Crystal & Space group & Case & Theory & Remark & Result \\
\hline
Li9P2N & R-3m & +1.5% biaxial strain in the (10-10) plane & optB86b-vdW & doubtful & mean electron effective mass 0.39 electron masses \\
CGe3Sn4 & P-43m, No. 215 & - & DFT (PBE) & - & density 5.628 g/cm³; mean distance to the nearest neighbour 2.446 Å; lattice constant a 5.924 Å; mean distance from the Sn site to its first shell of neighbours 2.320 Å \\
Nb2CAl MAX phase & P63/mmc & - & DFT (PBEsol) & - & formation energy -0.59 eV per atom \\
BrPSc2 & P4/mmm, No. 123 & at 12 GPa & DFT (PBEsol) & - & volume 16.2 Å³ per atom \\